Computed values

triclinic Ag2 S3 Se1 Si1 Sr1 (space group P1)
functional: rev-vdW-DF2
remark: doubtful: it includes the strain energy of another functional's geometry
ΔH_f: -0.90 eV/atom

Hf2GaZn3 (space group R-3m)
functional: DFT-r2SCAN
ΔH_f: -0.34 eV/atom

hexagonal barium phosphide (BaP) (space group P-6m2)
functional: WC
remark: doubtful: it includes the strain energy of another functional's geometry
ΔH_f: -0.97 eV/atom

monoclinic Ge8 Si1 Sn1 (space group Cm)
functional: DFT-r2SCAN
ΔH_f: 0.03 eV/atom

trigonal C1 Mo1 N5 Nb5 (space group P3m1)
functional: DFT-HSE06
remark: doubtful: it includes the strain energy of another functional's geometry
ΔH_f: -0.96 eV/atom

trigonal scandium silver telluride (ScAgTe2) (space group P3m1)
functional: DFT-HSE06
ΔH_f: -0.97 eV/atom

hexagonal Ru-Zn-Al compound RuZn2Al6 (space group P-62m)
functional: PET-OMat-S (machine-learned potential)
ΔH_f: -0.21 eV/atom

orthorhombic barium copper hafnium sulfide (BaCu2HfS4) (space group I222)
functional: rMS-RPBEl
ΔH_f: -1.11 eV/atom

VGeAs (space group I4mm)
functional: RPA@r2SCAN
ΔH_f: -0.19 eV/atom

trigonal cesium cadmium yttrium fluoride (CsCdYF6) (space group P312)
functional: AM05
remark: doubtful: it includes the strain energy of another functional's geometry
ΔH_f: -3.12 eV/atom

monoclinic Ge3 S5 Se1 (space group Cm)
functional: r2SCAN+D3(BJ)
ΔH_f: -0.32 eV/atom

orthorhombic zirconium niobium silicide (ZrNbSi) (space group Ima2)
functional: PET-MAD-S 1.6 (machine-learned potential)
ΔH_f: -0.72 eV/atom